Calculated properties

gas-phase ligand exchange W((CH3)3CN)2(N(CH3)2)2 + Si2H6 → WH((CH3)3CN)2(N(CH3)2) + CH3N(CH3)SiH2SiH3 by ωB97X-D3(BJ) → ΔS‡(298 K, 1 bar) relative to separated reactants on the singlet surface -212.7 J/(mol K), change in zero-point energy on going from the free reactants to the singlet transition state 12.0 kJ/mol
vapor-phase SiF₂ insertion into a bond of GeH₄ producing GeH₃SiHF₂ by ωB97X-D3(BJ) → ΔS‡(298 K, 1 bar) relative to separated reactants on the singlet surface -134.8 J/(mol K), change in zero-point energy on going from the free reactants to the singlet transition state 3.1 kJ/mol
the gas-phase ligand exchange InCl3 + Si(CH3)3(N(CH3)2) → In(N(CH3)2)Cl2 + SiCl(CH3)3 by ωB97X-D3(BJ) → ΔS‡(298 K, 1 bar) relative to separated reactants on the singlet surface -209.4 J/(mol K), change in zero-point energy on going from the free reactants to the singlet transition state 8.5 kJ/mol
the gas-phase addition W((CH3)3CN)2(N(CH3)2)2 + N2H4 → W((CH3)3CNH)((CH3)3CN)(N(CH3)2)2(NH2NH) by ωB97X-D3(BJ) → ΔS‡(298 K, 1 bar) relative to separated reactants on the singlet surface -204.8 J/(mol K), change in zero-point energy on going from the free reactants to the singlet transition state -1.6 kJ/mol
gas-phase reaction of the N,N'-dimethylacetamidinate complex Rh(Me-amd)(CO)₂ with CH₃SH to form Rh(CH₃S)(CO)₂ and N,N'-dimethylacetamidine, HMe-amd: N,N'-dimethylacetamidine, Me-amd: N,N'-dimethylacetamidinate by ωB97X-D3(BJ) → ΔS‡(298 K, 1 bar) relative to separated reactants on the singlet surface -172.8 J/(mol K), change in zero-point energy on going from the free reactants to the singlet transition state 3.8 kJ/mol
gas-phase ligand exchange Cu(P(CH3)3)(acac) + Zn(C2H5)2 → Cu(P(CH3)3)(C2H5) + Zn(C2H5)(acac), acac: acetylacetonate by ωB97X-D3(BJ) → ΔS‡(298 K, 1 bar) relative to separated reactants on the singlet surface -211.0 J/(mol K), change in zero-point energy on going from the free reactants to the singlet transition state 0.8 kJ/mol
the gas-phase protolysis Rh(MeCp)(chd) + HBr → Rh(chd)Br + MeCpH, MeCpH: 1-methylcyclopentadiene, chd: 1,3-cyclohexadiene by ωB97X-D3(BJ) → ΔS‡(298 K, 1 bar) relative to separated reactants on the singlet surface -153.3 J/(mol K), change in zero-point energy on going from the free reactants to the singlet transition state 2.0 kJ/mol
gas-phase oxidative addition of SiH₂Cl₂ to (acetylacetonato)(1,5-cyclooctadiene)iridium, giving Ir(SiH₂Cl)(acac)(cod)Cl, acac: acetylacetonate, cod: 1,5-cyclooctadiene by ωB97X-D3(BJ) → ΔS‡(298 K, 1 bar) relative to separated reactants on the singlet surface -195.8 J/(mol K), change in zero-point energy on going from the free reactants to the singlet transition state 6.0 kJ/mol
the gas-phase protolysis YCl3 + HCOOH → Y(HCOO)Cl2 + HCl by ωB97X-D3(BJ) → ΔS‡(298 K, 1 bar) relative to separated reactants on the singlet surface -161.7 J/(mol K), change in zero-point energy on going from the free reactants to the singlet transition state -9.5 kJ/mol
the gas-phase abstraction Rh(EtCp)(cod) + H → Rh(cyclo[C(CHCH3)CHCHCHCH])(cod) + H2, cod: 1,5-cyclooctadiene by ωB97X-D3(BJ) → ΔS‡(298 K, 1 bar) relative to separated reactants on the doublet surface -93.3 J/(mol K), zero-point energy correction to the activation enthalpy from separated reactants (doublet pathway) -7.6 kJ/mol
the gas-phase protolysis SnClI3 + HI → SnI4 + HCl by ωB97X-D3(BJ) → ΔS‡(298 K, 1 bar) relative to separated reactants on the singlet surface -146.9 J/(mol K), change in zero-point energy on going from the free reactants to the singlet transition state -2.9 kJ/mol
the gas-phase abstraction WF6 + GeH3 → WF5 + GeH3F by ωB97X-D3(BJ) → ΔS‡(298 K, 1 bar) relative to separated reactants on the doublet surface -108.9 J/(mol K), zero-point energy correction to the activation enthalpy from separated reactants (doublet pathway) 0.6 kJ/mol
gas-phase abstraction Rh(MeCp)(chd) + O → Rh(cyclo[CH2CHCHCHCHCH])(MeCp) + OH, chd: 1,3-cyclohexadiene by ωB97X-D3(BJ) → ΔS‡(298 K, 1 bar) from separated reactants on the triplet surface -132.8 J/(mol K), ZPE(TS) − ZPE(separated reactants) for the triplet channel -10.4 kJ/mol
gas-phase silylation Ni(CH2CHCH2)Cp + SiHCl3 → Ni(SiCl3)Cp + CH3CHCH2 by ωB97X-D3(BJ) → ΔS‡(298 K, 1 bar) from separated reactants on the triplet surface -158.5 J/(mol K), ZPE(TS) − ZPE(separated reactants) for the triplet channel -6.0 kJ/mol
protonolysis reaction Ga(CH₃O)(CH₃)₂(g) + CH₃OH(g) → Ga(CH₃O)₂(CH₃)(g) + CH₄(g) by ωB97X-D3(BJ) → ΔS‡(298 K, 1 bar) relative to separated reactants on the singlet surface -169.0 J/(mol K), change in zero-point energy on going from the free reactants to the singlet transition state -5.6 kJ/mol
protonolysis reaction MoOCl₃(g) + N₂H₄(g) → MoO(NH₂NH)Cl₂(g) + HCl(g) by ωB97X-D3(BJ) → ΔS‡(298 K, 1 bar) relative to separated reactants on the doublet surface -187.3 J/(mol K), zero-point energy correction to the activation enthalpy from separated reactants (doublet pathway) -2.6 kJ/mol
the gas-phase silylation ScCp2Cl + Si2H6 → Sc(SiH3)Cp2 + SiH3Cl by ωB97X-D3(BJ) → ΔS‡(298 K, 1 bar) relative to separated reactants on the singlet surface -202.1 J/(mol K), change in zero-point energy on going from the free reactants to the singlet transition state 8.6 kJ/mol
gas-phase ligand exchange SnCl2 + Si(CH3)3(N(CH3)2) → Sn(N(CH3)2)Cl + SiCl(CH3)3 by ωB97X-D3(BJ) → ΔS‡(298 K, 1 bar) relative to separated reactants on the singlet surface -214.5 J/(mol K), change in zero-point energy on going from the free reactants to the singlet transition state 8.0 kJ/mol
gas-phase oxidative addition of H₂S to RhCl₃ to form RhH(SH)Cl₃ by ωB97X-D3(BJ) (remark: a ground state's spin is unsure) → ΔS‡(298 K, 1 bar) from separated reactants on the triplet surface -140.9 J/(mol K), ZPE(TS) − ZPE(separated reactants) for the triplet channel 2.2 kJ/mol
gas-phase metathesis reaction Sb(N(CH₃)₂)3 + Al(CH₃)₃ ⟶ Sb(N(CH₃)₂)2(CH₃) + Al(N(CH₃)₂)(CH₃)₂ by ωB97X-D3(BJ) → ΔS‡(298 K, 1 bar) relative to separated reactants on the singlet surface -214.6 J/(mol K), change in zero-point energy on going from the free reactants to the singlet transition state 9.2 kJ/mol
the gas-phase protolysis Pt(CH3)3Cp + CH3SH → Pt(CH3S)(CH3)2Cp + CH4 by ωB97X-D3(BJ) → ΔS‡(298 K, 1 bar) relative to separated reactants on the singlet surface -175.8 J/(mol K), change in zero-point energy on going from the free reactants to the singlet transition state -4.9 kJ/mol
gas-phase reaction of the acetylacetonate complex Ir(acac)(CO)₂ with PH₃ to form Ir(PH₂)(CO)₂ and enol acetylacetone, Hacac: acetylacetone (enol), acac: acetylacetonate by ωB97X-D3(BJ) → ΔS‡(298 K, 1 bar) relative to separated reactants on the singlet surface -134.3 J/(mol K), change in zero-point energy on going from the free reactants to the singlet transition state -2.7 kJ/mol
gas-phase abstraction Rh(Me-amd)(CO)₂ + O → Rh(CH₃NC(CH₃)NCH₂)(CO)₂ + OH, Me-amd: N,N'-dimethylacetamidinate by ωB97X-D3(BJ) → ΔS‡(298 K, 1 bar) from separated reactants on the triplet surface -140.6 J/(mol K), ZPE(TS) − ZPE(separated reactants) for the triplet channel -9.4 kJ/mol
gas-phase addition W((CH3)3CN)2(N(CH3)2)2 + SiH2Cl2 → W(SiH2ClNC(CH3)3)((CH3)3CN)(N(CH3)2)2Cl by ωB97X-D3(BJ) → ΔS‡(298 K, 1 bar) relative to separated reactants on the singlet surface -224.4 J/(mol K), change in zero-point energy on going from the free reactants to the singlet transition state 11.8 kJ/mol
protonolysis reaction Sn(CH₃)₄(g) + CH₃CH₂OH(g) → Sn(CH₃CH₂O)(CH₃)₃(g) + CH₄(g) by ωB97X-D3(BJ) → ΔS‡(298 K, 1 bar) relative to separated reactants on the singlet surface -159.5 J/(mol K), change in zero-point energy on going from the free reactants to the singlet transition state -6.9 kJ/mol
protonolysis reaction MoHCl₄(g) + H₂(g) → MoH₂Cl₃(g) + HCl(g) by ωB97X-D3(BJ) → ΔS‡(298 K, 1 bar) relative to separated reactants on the doublet surface -121.2 J/(mol K), zero-point energy correction to the activation enthalpy from separated reactants (doublet pathway) 10.5 kJ/mol
protonolysis reaction ZnH(C₂H₅)(g) + H₂(g) → ZnH₂(g) + C₂H₆(g) by ωB97X-D3(BJ) → ΔS‡(298 K, 1 bar) relative to separated reactants on the singlet surface -105.0 J/(mol K), change in zero-point energy on going from the free reactants to the singlet transition state 6.8 kJ/mol
the gas-phase protolysis RuCl2(CO)3 + CH3OH → Ru(CH3O)Cl(CO)3 + HCl by ωB97X-D3(BJ) (ωB97X-V for some structures) → ΔS‡(298 K, 1 bar) relative to separated reactants on the singlet surface -166.9 J/(mol K), change in zero-point energy on going from the free reactants to the singlet transition state -6.3 kJ/mol
gas-phase abstraction pathway from Ga(CH₃)₃ + F to Ga(CH₂)(CH₃)₂ + HF by ωB97X-D3(BJ) → ΔS‡(298 K, 1 bar) relative to separated reactants on the doublet surface -126.4 J/(mol K), zero-point energy correction to the activation enthalpy from separated reactants (doublet pathway) -8.9 kJ/mol
reaction AlH(CH₃)₂ + HN(CH₃)₂ → AlH(N(CH₃)₂)(CH₃) + CH₄ in the gas phase by ωB97X-D3(BJ) → ΔS‡(298 K, 1 bar) relative to separated reactants on the singlet surface -174.2 J/(mol K), change in zero-point energy on going from the free reactants to the singlet transition state -3.8 kJ/mol
the gas-phase ligand exchange WH2Cp2 + TiCl4 → WHCp2Cl + TiHCl3 by ωB97X-D3(BJ) → ΔS‡(298 K, 1 bar) relative to separated reactants on the singlet surface -175.8 J/(mol K), change in zero-point energy on going from the free reactants to the singlet transition state 3.2 kJ/mol
RuOF₄ + TiCl₄ → RuOClF₃ + TiCl₃F (gas-phase ligand exchange) by ωB97X-D3(BJ) → ΔS‡(298 K, 1 bar) relative to separated reactants on the singlet surface -160.7 J/(mol K), change in zero-point energy on going from the free reactants to the singlet transition state 1.4 kJ/mol